First-principles data

## amorphous InGaZnO4 (cooled at 3 K/ps), nearest metal to an H on metal at interstitial H (charge -1)
LAK on r2SCAN geometries results
remark: such values missed their lab check, which had only other elements; a learned potential made the glass; most sites include a lasting rearrangement of the glass; most sites probably have a lower form
size of the quadrupole coupling C_Q of ¹¹⁵In (mean over 8 sites where that is In): 291 MHz
size of the quadrupole coupling C_Q of ¹¹⁵In (lowest of 8 sites where that is In): 102 MHz
size of the quadrupole coupling C_Q of ¹¹⁵In (highest of 8 sites where that is In): 459 MHz
scatter (1σ) of the size of the quadrupole coupling C_Q of ¹¹⁵In (over 8 sites where that is In): 126 MHz
size of the quadrupole coupling C_Q of ¹¹⁵In (mean over the 3 sites where it's bonded to 4 O and 1 H): 270 MHz
size of the quadrupole coupling C_Q of ¹¹⁵In (mean over the 4 sites where it's bonded to 5 O and 1 H): 263 MHz

## In-Ga-O in the amorphous phase (In:Ga at. ratio 2:1), metal with a share of the trapped electrons at an O vacancy holding one H (charge -1; with two electrons trapped on metals)
r2SCAN results
remark: such values missed their lab check, which had only other elements; a learned potential made the glass; most sites may ionize in a larger cell; some sites aren't minima in HSE06; some sites include a lasting rearrangement of the glass; most sites are probably less stable than at charge +1
size of the quadrupole coupling C_Q of ¹¹⁵In (mean over the 13 sites where it's bonded to 4 O): 225 MHz
size of the quadrupole coupling C_Q of ¹¹⁵In (mean over the 4 sites where it's bonded to 5 O): 270 MHz

## amorphous InGaZnO_x (In/Ga/Zn molar ratio 1/1/2), metal with a share of the trapped electrons at an O vacancy (charge 0)
HSE06 on r2SCAN geometries results
remark: such values missed their lab check, which had only other elements; a learned potential made the glass; some sites may ionize in a larger cell; some sites aren't minima in HSE06; some sites include a lasting rearrangement of the glass
size of the quadrupole coupling C_Q of ¹¹⁵In (mean over 17 sites where that is In): 275 MHz
size of the quadrupole coupling C_Q of ¹¹⁵In (lowest of 17 sites where that is In): 95 MHz
size of the quadrupole coupling C_Q of ¹¹⁵In (highest of 17 sites where that is In): 458 MHz
scatter (1σ) of the size of the quadrupole coupling C_Q of ¹¹⁵In (over 17 sites where that is In): 108 MHz
size of the quadrupole coupling C_Q of ¹¹⁵In (mean over the 12 sites where it's bonded to 4 O): 283 MHz
size of the quadrupole coupling C_Q of ¹¹⁵In (mean over the 3 sites where it's bonded to 5 O): 187 MHz

## amorphous InGaZnO_x (In/Ga/Zn molar ratio 2/1/1), metal with a share of the trapped electrons at an O vacancy holding one H (charge -1; with two electrons trapped on metals)
HSE06 on r2SCAN geometries results
remark: such values missed their lab check, which had only other elements; a learned potential made the glass; most sites may ionize in a larger cell; some sites aren't minima in HSE06; some sites include a lasting rearrangement of the glass; most sites are probably less stable than at charge +1
size of the quadrupole coupling C_Q of ¹¹⁵In (mean over the 3 sites where it's bonded to 4 O and 1 H): 247 MHz
size of the quadrupole coupling C_Q of ¹¹⁵In (mean over the 5 sites where it's bonded to 5 O): 245 MHz